First-principles data

When LaCoSi3 (lanthanum cobalt silicide) in I4mm (r²SCAN geometry) is calculated with PBEsol + Boltzmann transport with a constant mean free path (remark: not checked against measurements), the transverse orbital magnetoresistance ratio averaged over three axes for field times mean free path of 100 T nm is 0.94 %, the transverse orbital magnetoresistance ratio averaged over three axes for field times mean free path of 1000 T nm is 34 %, the orbital magnetoresistance with field parallel to current (average of three axes, B times mean free path = 100 T nm) is 0.37 % and the orbital magnetoresistance with field parallel to current (average of three axes, B times mean free path = 1000 T nm) is 11 %.
When Ru solute in NbN (niobium nitride) in P-6m2 (chemical-potential range limited by precipitation of the pure elements or by vacancies forming spontaneously, without other compounds as competing phases) is calculated with optB86b-vdW on r2SCAN geometries (remark: the same calculation in r2SCAN missed its lab check), the Nb-rich equilibrium activation enthalpy of diffusion via V_Nb, with its most stable site as the zero of energy is 5.86 eV and the equilibrium activation energy for diffusion by the Nb vacancy mechanism, relative to its most stable site (N-rich limit) is 3.19 eV.
When an O atom (bonded to 1 Ga at 1.75 Å, 1 Zn at 2.00 Å and 1 In at 2.08 Å; 3.0 Å from the defect's centre; 1.8 Å into the amorphous InGa3Zn2O8 from the interface) at an O vacancy with added F (charge +1; 0.8 Å into the amorphous InGa3Zn2O8 from the interface) in a stack of non-crystalline HfO2 layer over a non-crystalline InGa3Zn2O8 underlayer is calculated with PBEsol ΔSCF on HSE06 geometries (remark: atoms' shifts narrowly missed their lab check; one small model of the interface; includes a wider rearrangement of the stack), the O 1s BE shift vs. the same atom without the defect is 0.38 eV, the O 1s chemical shift due to initial-state effects, relative to the same atom in the defect-free system is 0.30 eV and the final-state relaxation contribution to the O 1s BE shift vs. the same atom with no defect is 0.08 eV.
We ran r2SCAN+rVV10 on HCl-adsorbed a-Al2O3 (7.2 HCl/nm², initially bare surface) (in-plane supercell area: 1.11 nm2) (remark: a rebuilt layer, which a real surface needn't reach; from a provisional projection; one patch of a glass that a learned potential made) and found that its baseline mean ICOHP per surviving Al–O back bond, prior to modification, surface Al that goes on to bond 1 added Cl is -5.72 eV and its final-state average ICOHP of the unbroken back bonds to O of surface Al atoms having 1 added Cl neighbors is -5.13 eV.
When Y/Gd co-doped ZrO2 (6.25/6.25 cat.%, antipolar o-phase, Pbca) with 3.12% of its O sites vacant for charge balance (0 GPa, Zr28Y2Gd2O62 quasirandom supercell, single configuration) is calculated with LDA (remark: not checked against measurements), the minimum pseudocubic lattice parameter is 5.057 Å, the intermediate pseudocubic lattice constant is 5.096 Å and the longest pseudocubic lattice parameter is 5.180 Å.
We ran r2SCAN-D4/SMD//B3LYP-D4 on the Si–O bond-breaking reaction in aqueous HF etching of As-doped oxide, modeled by the SiF3-OAs(OH)2 cluster (3 additional explicit water molecules, 1 M etchant, associative mechanism) (remark: this method missed its lab check) and found that its Δ‡G at 25 °C (greatest increase from the reactants or any preceding local minimum) is 33.6 kJ mol⁻¹ and its log₁₀(k_TST/s⁻¹) per bond (25 °C, [etchant] = 1 M) is 6.9.
We ran r2SCAN with semicore states on an O atom (bonded to 2 In and 2 Zn at 2.00 to 2.33 Å) in a-In-Zn-O (cation ratio In:Zn = 1:1) (defect-free quenched configuration #1) (remark: such values missed their lab check; a learned potential made the glass) and found that its C_Q(¹⁷O) is 1.81 MHz.
When the Ti-Al compound TiAl in P4/mmm (L10 structure, in tension along [001], other stresses relaxed) is calculated with r2SCAN (remark: past the first instability in r2SCAN), the ΔV/V0 at 35% tensile strain is 20.8 %, the ΔV/V0 at 37.5% tensile strain is 22.8 %, the ΔV/V0 at 40% tensile strain is 24.7 %, the ΔV/V0 at 42.5% tensile strain is 26.7 % and the ΔV/V0 at 45% tensile strain is 28.5 %.
We ran optB88-vdW//rev-vdW-DF2 on Al(CH3)3 on Ni(111) (remark: the same calculation in rev-vdW-DF2 missed its lab check; some starts fell apart, so it may be short-lived) and found that its adsorption energy ΔE_ads (exothermic negative) is -1.45 eV and its formation energy relative to Al(s), CH4(g) and H2(g) is 0.37 eV.
We ran r2SCAN + T-matrix and Boltzmann transport on a substitutional Rh impurity at the Mg site (Rh_Mg) in MgO (magnesium oxide) (q = +1, defect density 1×10²⁰ cm⁻³, without phonon-carrier scattering) (remark: this method missed its lab check on dopants that give free carriers; the defect's scattering is probably a little low) and found that its κL (300 K, defect IFC perturbation only) is 50.5 W m⁻¹ K⁻¹.
We ran r2SCAN+rVV10 on tBuOH adsorbed on bare anatase TiO2(101) (coverage 0.86 per nm², intact) and found that its min. d(O–Ti), adsorbate O to surface Ti is 2.20 Å, its shortest H···acceptor distance in an O-H···O hydrogen bond from the adsorbate is 2.25 Å, its maximum adsorption-induced C–O bond length change is 0.033 Å and its maximum adsorption-induced O–H bond length change is 0.010 Å.
We ran r2SCAN+rVV10 on the coincidence interface of Cu(111) with N-terminated wurtzite AlN(000-1) (surface cell ratio 13:9, misorientation 13.9°, ε1 = -2.2% and ε2 = -2.2% in AlN) (remark: the same calculation in r2SCAN missed its lab check; an idealized interface; the clean interface may be only metastable) and found that its adhesion energy is 3.78 J m⁻² and its work of separation for cleavage at the interface, each surface retaining its interfacial atoms is 4.54 J m⁻².
We ran RPBE ΔSCF on r2SCAN+rVV10 geometries on a Ga atom (in C2H6Ga; bonded to 2 C, and to 2 O of the surface) of reacted GaMe3 (split into C2H6Ga (on O) and CH3 (on Mo)) on half-monolayer (2×1) phase of O in triply coordinated sites on Mo(110) (surface coverage 0.89 nm⁻²) (remark: its lab check passed, but had no case like this; its calibration, in a metal, may not carry over; other products may be lower) and found that its Ga 2p3/2 binding energy (referenced to the Fermi level, calibrated to one measured line) is 1117.37 eV.
We ran RPBE//r2SCAN+rVV10 on the etch step SF6(g) → 2 F (each on 2 Cu) + SF4 (on 1 Cu), where the SF4 is held only through its F, with no bond from its S to the surface (SF6 breaking its S-F bond) on Cu (100) surface, no adsorbates (in-plane supercell area: 1.01 nm2) (remark: not checked against measurements) and found that its adsorption energy before reaction (negative if bound) is 0.18 eV and its product energy with respect to the separated reactants is -1.70 eV.
We ran r2SCAN+rVV10 on tetragonal P42/nmc HfO2 co-doped with Gd on 6.25% of cation sites and F on 3.12% of anion sites (0 GPa, Hf30Gd2O62F2 quasirandom supercell, single configuration) (remark: the tetragonal cell is distorted, and is tetragonal only on average) and found that its effective coordination number of Gd is 7.6, its mean bond length of gadolinium atoms is 2.336 Å, its effective coordination number of Hf is 6.5, its mean bond length of hafnium atoms is 2.131 Å, its effective coordination number of O is 3.3 and its mean bond length of oxygen atoms is 2.139 Å.
We ran r2SCAN+rVV10 on the reaction N(surface) + 3 HF(g) → 3 F(surface) + NH3(g) on (0001) face of β-Si3N4, starting from 6.0 F nm⁻² and 6.0 NH nm⁻², following replacement of 4.0 N nm⁻² at a ratio of 3 F per N (in-plane supercell area: 1.50 nm2) (remark: not checked against measurements; a rebuilt layer, which a real surface needn't reach) and found that its cumulative average reaction energy up to this coverage, starting from zero is -3.06 eV and its mean differential reaction energy over the coverage step from 2.7 per nm² to this coverage is -4.40 eV.
We ran r2SCAN ΔSCF on r2SCAN+rVV10 geometries on an O atom (bonded to C; one of 5 alike) of intact adsorbed Mo(CO)6 on hydroxylated (-111) face of monoclinic-phase ZrO2 bearing 4.5 bridging OH groups per square nanometer (surface coverage 0.75 nm⁻²) (remark: not checked against measurements) and found that its core-level O 1s binding-energy shift (relative to O bonded to C in gaseous hexacarbonylmolybdenum) is -0.56 eV, its initial-state part of the O 1s shift (relative to O bonded to C in gaseous hexacarbonylmolybdenum) is 0.26 eV and its final-state (screening) part of the O 1s shift (relative to O bonded to C in gaseous hexacarbonylmolybdenum) is -0.82 eV.
When the abstraction reaction TiCl4 + H → TiCl3 + HCl in the gas phase is calculated with PW6B95-D3(BJ)//ωB97X-D3(BJ) (remark: the same calculation in ωB97M-V missed its lab check on activation energies), the Δ‡H at 298 K (doublet PES, referenced to separated reactants) is 22.3 kJ mol⁻¹.
We ran scalar-relativistic r2SCAN on an isolated pair of neutral Mn and Mo atoms (lowest electronic state found, spin-unrestricted) (remark: spin-contaminated, so the true ground state's may differ) and found that its net number of unpaired electrons at 2.2 Å is 1.
We ran ωB97M-V//ωB97X-D3(BJ) on the gas-phase reaction Hf(CH3O)(MeCp)2(CH3) + Si(OH)(NH2)3 → Hf(OSi(NH2)3)(MeCp)2(CH3) + CH3OH (second reactant: a molecular model of a silanol on nitride; surface modeled: silicon nitride) (remark: not checked against measurements) and found that its activation enthalpy ΔH‡ at 298 K for the singlet pathway from isolated reactants is -10.6 kJ mol⁻¹.
When an O atom (bonded to 1 In and 3 Zn; 2.77 Å from the defect) at an O vacancy (charge +2; the missing O was bonded to 2 In, 1 Ga and 1 Zn; nearest metals Ga at 2.0 Å, In at 2.1 Å, In at 2.5 Å, Zn at 2.6 Å and Zn at 3.2 Å) in amorphous In-Ga-Zn oxide (In:Ga:Zn = 4:2:3) is calculated with r2SCAN (remark: such values missed their lab check; a learned potential made the glass), the C_Q(¹⁷O) is -2.91 MHz and the electric-field-gradient (EFG) asymmetry η is 0.88.
When the gas-phase reaction YMeCl2 → YCl2 + Me is calculated with a collision-limit estimate on ωB97M-V//PBE0-D3(BJ) (remark: not checked against measurements), the upper limit of log10 k∞ (k∞ in s⁻¹) at 200 °C is -14.7, the upper limit of log10 k∞ (k∞ in s⁻¹) at 300 °C is -9.1 and the upper limit of log10 k∞ (k∞ in s⁻¹) at 400 °C is -5.2.
We ran LAK on r2SCAN geometries on an O atom (bonded to 1 In, 2 Ga and 1 Zn; 2.64 Å from the defect) at interstitial H (charge +1; as a hydroxyl; nearest metals Ga at 2.4 Å, Ga at 2.4 Å, Zn at 2.4 Å, Ga at 2.7 Å and Zn at 2.9 Å) in amorphous InGaZnO_x (In/Ga/Zn molar ratio 1/2/1) (remark: such values missed their lab check; a learned potential made the glass) and found that its C_Q(¹⁷O) is -3.32 MHz.
When the gas-phase ion-pair formation e⁻ + GeH2(vinyl) → GeH(vinyl)⁺ (rearranged) + H⁻ + e⁻ is calculated with PBE0-D3(BJ)//ωB97X-D3(BJ) (remark: not checked against measurements), the 0 K thermochemical limit for the reaction is 8.92 eV.
When AlH2(acac) adsorbed on Al/Co-terminated CoAl(110) (acac: acetylacetonate) is calculated with detailed balance with unit sticking on RPBE//rev-vdW-DF2 (remark: the same calculation in rev-vdW-DF2 missed its lab check on binding energies; some starts fell apart, so it may be short-lived), the log10 k_des (s⁻¹) at 200 °C is -8.2, the log10 k_des (s⁻¹) at 300 °C is -3.7 and the log10 k_des (s⁻¹) at 400 °C is -0.5.
We ran PBEsol on r2SCAN geometries on Na on W's site in amorphous W4N (mean over sites) (remark: not checked against measurements; a learned potential made the glass) and found that its site-substitution energy against elemental bulk Na and W is 2.99 eV.
We ran HSE06 on Fe on Ga's site next to interstitial H in wurtzite GaN in P63mc (charge +1, spin 5/2, about C3v symmetry, nucleus: N with 1 Fe at 1.91 Å and 3 Ga at 1.95 to 1.99 Å, 1.91 Å from the atom with the most spin, mean of 3 alike) and found that its isotropic hyperfine parameter A_iso of ¹⁴N is 4.04 MHz, its nitrogen-14 anisotropic hyperfine parameter (A∥ − a)/2 is 0.80 MHz, its ¹⁴N quadrupole coupling constant e²qQ/h is -0.87 MHz, its EFG asymmetry (Vxx − Vyy)/Vzz is 0.75, its local spin population from Voronoi analysis is 0.199 electrons and its Ns↑ − Ns↓ in the atom's PAW sphere is 0.008 electrons.
When the second intermediate species in hydrolytic Si–N bond scission aided by HF in Si(NH2)2F-NHSiH3 (a molecular model of silicon nitride) in aqueous medium (3 further explicit waters, etchant at 1 mol/L, associative path; at this point: adduct) is calculated with ωB97M-V/SMD//B3LYP-D4, the Wiberg bond order between the central Si and the leaving N is 0.76, the IAO-derived charge of the silicon center is 1.81 e, the leaving N atom charge (IAO) is -1.19 e and the WBI(Si–O, new bond) is 0.67.
When the gas-phase reaction AlH2(N(CH3)2) → AlH3 + CH3NCH2 is calculated with r2SCAN+rVV10//PBE0-D3(BJ) (remark: the same calculation in ωB97M-V missed its lab check), the enthalpy change for the reaction at 298 K is 201.0 kJ mol⁻¹.
When an isolated neutral B–Os atom pair (classical trajectories on the repulsive branch of the lowest potential curve found, at the stated c.m. energy) is calculated with scalar-relativistic LDA (remark: not checked against measurements), the transport cross section at 100 eV is 2.45 Å², the transport cross section at 300 eV is 1.47 Å², the transport cross section at 1000 eV is 0.718 Å² and the transport cross section at 3000 eV is 0.330 Å².
We ran r2SCAN+rVV10 with PBEsol's Born charges and ε∞ on SrTiO3 perovskite (1 Ti_Sr + 1 Sr vacancy per 4 f.u.) (stress-free P1 cell, most stable ordering found, pseudocubic frame with a ≤ b ≤ c, single-domain state at 0 K, strain held fixed) (remark: this method missed its lab check; omits the quantum motion that keeps real SrTiO3 non-polar) and found that its avg. static dielectric constant κ is 24.4, its static relative permittivity along the a axis is 26.0, its static relative permittivity along the b axis is 31.3 and its static k value in the c direction is 15.8.
When the reaction GeH3SiH3(g) → GeH3* + SiH3* (dissociative adsorption) at two bonded surface atoms (bare Si and bare Si) on Si(110) with all other surface sites terminated by H (computational cell spanning 1.25 nm^2) is calculated with transition-state theory on rev-vdW-DF2//r2SCAN+rVV10 (remark: r2SCAN+rVV10 missed its lab check on barriers; a lower path may exist), the log10(kf/s⁻¹) at 800 °C starting from the adsorbed pre-reaction complex is 9.4 and the log10(kf/s⁻¹) at 1000 °C starting from the adsorbed pre-reaction complex is 9.9.